Computed values

monoclinic cesium rubidium tungsten selenide (CsRbWSe4) [#11] by r2SCAN+rVV10 → formation energy -1.01 eV/atom
tetragonal V-Rh-Sn compound VRh6Sn [#123] by r2SCAN → formation energy -0.37 eV/atom
Hf4ZrZn5 [P4/mmm] by r2SCAN → formation energy -0.25 eV/atom
monoclinic Ba-Rh-Au compound Ba2RhAu [#11] by r2SCAN → formation energy -0.48 eV/atom
trigonal lithium strontium vanadium fluoride (LiSrVF6) [#149] by r2SCAN+U → formation energy -3.56 eV/atom
type-VIII clathrate Si by r2SCAN → formation energy 0.11 eV/atom
tetragonal strontium iridium aluminum germanide (Sr2Ir4AlGe3) [#115] by r2SCAN → formation energy -0.72 eV/atom
trigonal Sr-Ir-Ag compound Sr6IrAg [#163] by r2SCAN → formation energy -0.17 eV/atom
orthorhombic strontium cobalt arsenide (SrCoAs2) [#63] by r2SCAN → formation energy -0.69 eV/atom
ZnNiAlO4 [C2/c] by r2SCAN+U → formation energy -2.10 eV/atom
triclinic C16H10CuN12 [#2] by r2SCAN+rVV10 → formation energy 0.15 eV/atom
monoclinic Ba4SnTeBr2 [#10] by r2SCAN+rVV10 → formation energy -1.73 eV/atom
monoclinic C10H8Cl2CuN2 [#15] by r2SCAN+rVV10 → formation energy -0.12 eV/atom
LaFePdSb2 [P21/m] by r2SCAN → formation energy -0.67 eV/atom
alpha-UOF4 by r2SCAN → formation energy -3.46 eV/atom [experiment: UOF4 (phase not stated): formation enthalpy = -1924.6 kJ/mol (298.15 K)]
orthorhombic copper gold sulfide (CuAuS) [#63] by r2SCAN → formation energy -0.15 eV/atom
Mg3Ag4Al2 [C2/m] by r2SCAN → formation energy -0.11 eV/atom
tetragonal Pu-Pd-In compound Pu2Pd2In [#127] by r2SCAN → formation energy -0.69 eV/atom
tetragonal Ti-Cd compound TiCd [#129] by r2SCAN → formation energy -0.07 eV/atom
orthorhombic Y-Zn-Sn compound YZn2Sn2 [#63] by r2SCAN → formation energy -0.37 eV/atom
rhombohedral CuV3(PO4)6 [#146] by r2SCAN → formation energy -2.20 eV/atom
triclinic Ca2FeTeO6 [#2] by r2SCAN+U → formation energy -2.28 eV/atom
Na3Ti2VTe6 [C2/m] by r2SCAN+rVV10 → formation energy -0.93 eV/atom
Nb2CoPt9 [P4/mmm] by r2SCAN → formation energy -0.52 eV/atom
monoclinic potassium thallium silver chloride (K2TlAgCl6) [#14] by r2SCAN+rVV10 → formation energy -1.48 eV/atom
A-site-ordered perovskite HoCu3Mn4O12 by r2SCAN+U → formation energy -1.87 eV/atom
tetragonal AgMnSeF2 [#123] by r2SCAN → formation energy -1.69 eV/atom
Y2MgRuC [P4/mmm] by r2SCAN → formation energy -0.38 eV/atom
tetragonal nickel zinc arsenide (Ni5Zn2As) [#139] by r2SCAN → formation energy -0.17 eV/atom
orthorhombic Y-Co-Al compound Y12Co5Al [#71] by r2SCAN → formation energy -0.13 eV/atom
FeRhAs [P21/m] by r2SCAN → formation energy -0.24 eV/atom
orthorhombic Sc-Zr-Ir compound Sc2ZrIr3 [#65] by r2SCAN → formation energy -1.04 eV/atom